Calculated properties

Q: What does MACE-MPA-0 (machine-learned potential) give for Mg1 O6 P3 Rb1 (R3)?
A: The volume is 17.2 Å³/atom.

Q: What does rVV10 give for O2 W1 (R3m)?
A: The theoretical smallest direct gap is 1.447 eV.

Q: What does DFT (LDA) give for Au1 Co1 O1 Sr2 (P4/mmm)?
A: The density of states within about 0.2 eV of the Fermi level is 0.506 states/eV per atom, the spin polarisation near the Fermi level is -4.22 % and the largest spin moment on one atom is 0.775 μB.

Q: What does DFT-PBEsol give for MgZnO2 (C2/m)?
A: The lowest optical phonon at the zone centre (negative if imaginary) is 135.5 cm⁻¹, the mean lattice thermal conductivity at 300 K is 8.708 W/(m K) and the mean lattice thermal conductivity at 300 K with a single isotope of each element is 8.835 W/(m K).

Task: estimate the DFT (r2SCAN) result for YSc2In2N5 (R-3m) (-1.5% biaxial strain in the (0001) plane).
Answer: lattice constant a 3.263 Å, lattice constant c 39.99 Å, density 6.463 g/cm³, mean distance to the nearest neighbour 2.295 Å, shortest distance from Sc to its first shell of neighbours 2.258 Å and longest distance from Sc to its first shell of neighbours 2.286 Å

Q: What does hybrid DFT (HSE06) give for Hg3 Mg3 Se5 Te1 (P3m1)?
A: The volume is 29.0 Å³/atom.

Q: What does r2SCAN+rVV10+SOC give for CaBi2S4 (R-3m)?
A: The volume is 25.3 Å³/atom.

Task: estimate the PET-MAD-S 1.6 (machine-learned potential) result for Sc2GaAlN4 (P4/mmm).
Answer: formation energy -1.41 eV/atom

Task: estimate the rev-vdW-DF2 result for Al1 W2 (I4/mmm).
Answer: theoretical band gap 0.00 eV

Task: estimate the optB86b-vdW result for ordered MgTe0.2Se0.8 (Immm).
Answer: theoretical smallest direct gap 0.968 eV

Task: estimate the DFT-PBEsol result for Pt1 Ta1 (Cmcm) ((010)-plane biaxial strain: -3%).
Answer: volume 15.8 Å³/atom

Task: estimate the DFT (r2SCAN) result for Be3 Mg1 Se4 (P-43m).
Answer: formation energy -1.00 eV/atom

Q: What does DFT-PBEsol give for Al1 Fe3 V2 (P4/mmm)?
A: The transverse speed of sound in a polycrystal is 3.957 km/s and the elastic Debye temperature is 584.7 K.

Q: What does hybrid DFT (HSE06) give for AgZnSH (R-3m)?
A: The theoretical band gap is 2.67 eV.

Q: What does DFT (r2SCAN) give for BaPd2Au4 (I4/mmm)?
A: The density is 13.51 g/cm³, the mean distance to the nearest neighbour is 2.817 Å, the lattice constant a is 7.112 Å, the lattice constant c is 5.532 Å and the mean distance from the Ba site to its 20 nearest neighbours is 3.496 Å.

Task: estimate the optB88-vdW result for ordered Ba0.5Ca0.5Sr2InO (I4/mmm).
Answer: density of states within about 0.2 eV of the Fermi level 0.829 states/eV per atom

Q: What does PET-OMat-S (machine-learned potential) give for As2 Ca1 Os2 (I4/mmm) (remark: without LO-TO splitting)?
A: The highest zone-center phonon is 254 cm-1.

Q: What does DFT (r2SCAN) give for Au3 Cd1 Y4 (P4/mmm) (constrained to the Y4Au3Zn lattice) (remark: without LO-TO splitting)?
A: The highest zone-center phonon is 184 cm-1.

Task: estimate the DFT (r2SCAN) result for CrGe2 (P6222) (remark: without LO-TO splitting).
Answer: highest zone-center phonon 292 cm-1

Task: estimate the DFT-PBEsol result for Cu2 Mo3 (I4/mmm).
Answer: elastic constant C33 331.9 GPa, elastic constant C44 81.99 GPa, Poisson's ratio (Hill average) 0.337, longitudinal speed of sound in a polycrystal 5.835 km/s, transverse speed of sound in a polycrystal 2.892 km/s and elastic Debye temperature 401.9 K

Task: estimate the HISS result for Sr2CuAg (P4/mmm).
Answer: bulk modulus 25 GPa

Task: estimate the DFT-PBEsol result for Al3 B2 Sb5 (Imm2) (remark: without LO-TO splitting).
Answer: highest zone-center phonon 534 cm-1

Task: estimate the DFT (r2SCAN) result for ordered Sn0.625Si0.375 (P-43m).
Answer: volume 29.1 Å³/atom

Task: estimate the vdW-DF-cx result for Mo3 Nb1 W1 (R3m).
Answer: volume 15.9 Å³/atom